optB88-vdW//r²SCAN+rVV10 gives the reaction Mo(MeCp)(CO)2(NO) → Mo(CO)2(NO)* + MeCp* (opening one of the surface's Si-Si bonds; Mo(MeCp)(CO)2(NO) = dicarbonyl(methylcyclopentadienyl)(nitrosyl)molybdenum) on 2×1-reconstructed Si(100) with both atoms of each dimer terminated by one H apiece (surface cell area 1.18 nm²) (remark: r2SCAN+rVV10 missed its lab check on barriers; a lower path may exist) an activation barrier from the adsorbed state of 2.73 eV and an ETS relative to the separated reactants of 2.01 eV. optB88-vdW//r²SCAN+rVV10 gives the reaction O-H* + Si2Cl6 → O-Si(SiCl3)Cl2* + HCl on methylated a-SiO2 representing SiOCH, with surface densities of 2.8 nm⁻² for Si-CH3 and 1.4 nm⁻² for OH (surface cell area 1.45 nm²) (remark: r2SCAN+rVV10 missed its lab check on barriers; one patch of a glass that a learned potential made; the slab may have a lower form) an activation barrier from the adsorbed state of 0.89 eV and an ETS relative to the separated reactants of 0.15 eV. RPBE//r²SCAN+rVV10 gives the reaction NH3(g) → NH2* + H* (dissociative adsorption) at neighbouring atoms of two dimers in one row (bare Ge and bare Ge) on clean Si(001)-2×1 (2.36 nm² cell) (remark: r2SCAN+rVV10 missed its lab check on barriers; a state with two lone dangling bonds may have a lower, spin-polarized form; the adsorbed state is at another site) an activation energy from the adsorbed state of 1.65 eV.